Calculated properties

- trigonal Be2HgZnTe4 (#156): MGGAC electron effective mass m* 0.52 m_0
- RbKAlF5 (Pmmm): vdW-DF3-opt2 electron effective mass m* 0.63 m_0
- tetragonal CaAl2S4 (#111): MS2 electron effective mass m* 0.36 m_0
- orthorhombic Cs2Sn2Br5Cl (#26): PBEsol electron effective mass m* 0.71 m_0
- Ag2CdSiSe3Te (Cm): r²SCAN electron effective mass m* 0.11 m_0
- orthorhombic CaCdO2 (#62): r²SCAN electron effective mass m* 0.30 m_0
- monoclinic Ag2NaInI4 (#10): LDA electron effective mass m* 0.29 m_0
- Al4N3P (Cm): r²SCAN-L electron effective mass m* 0.31 m_0
- rhombohedral Cd2ScIn3O8 (#166): r²SCAN electron effective mass m* 0.25 m_0
- cubic Ca6GeO8 (#225): vdW-DF electron effective mass m* 0.49 m_0
- orthorhombic BaLaAuS2Se (#63): r²SCAN+D4 electron effective mass m* 0.88 m_0
- rhombohedral Sr2BiI (#166): vdW-DF-cx electron effective mass m* 0.16 m_0
- rhombohedral In2Ga5Sb7 (#160): MGGAC electron effective mass m* 0.15 m_0
- CdPbSeTe (P3m1): SCAN+rVV10 electron effective mass m* 0.24 m_0
- monoclinic Th4N4Cl3F (#8): PBEsol (remark: doubtful: two programs disagree under PBEsol) electron effective mass m* 0.78 m_0
- monoclinic CaS2 (#15): r²SCAN+D3(BJ)-ATM (remark: doubtful) electron effective mass m* 0.32 m_0
- K2NaSc3Se6 (Cm): LDA (remark: doubtful) electron effective mass m* 0.80 m_0
- trigonal CsCaSbCl6 (#149): r²SCAN+D3(BJ)-ATM electron effective mass m* 1.28 m_0
- monoclinic MgZnHfTiN4 (#10): LDA (remark: doubtful) electron effective mass m* 0.49 m_0
- SrAl2C2 (P-3m1): r²SCAN electron effective mass m* 0.36 m_0
- monoclinic Mg4CdZnO6 (#12): r²SCAN electron effective mass m* 0.33 m_0
- rhombohedral Sc5InAlN7 (#160): r²SCAN electron effective mass m* 0.42 m_0
- SrCa2S3 (P-3m1): optB88-vdW electron effective mass m* 0.41 m_0
- triclinic CaBO3 (#1): LAK electron effective mass m* 1.04 m_0
- trigonal BaCdO2 (#152): WC electron effective mass m* 0.39 m_0
- rhombohedral Cs3Ag3P2 (#166): LDA (remark: doubtful) electron effective mass m* 0.45 m_0
- monoclinic MgGe4Se5 (#12): r²SCAN (remark: doubtful) electron effective mass m* 0.24 m_0
- monoclinic PbHg3Se2Te2 (#8): HSE06 electron effective mass m* 0.22 m_0
- monoclinic AgAsO3 (#12): HISS+SOC electron effective mass m* 0.35 m_0
- BaSrCa2S8 (P2): r²SCAN+rVV10 electron effective mass m* 0.69 m_0
- monoclinic Sc2GeSe4 (#12): mTASK (remark: doubtful) electron effective mass m* 0.66 m_0
- tetragonal MgAl2Se4 (#82): HSE06 electron effective mass m* 0.24 m_0